Calculated properties

At the PBEsol level, GaTi2S in R3m, No. 160 shows a bulk modulus B of 121 GPa.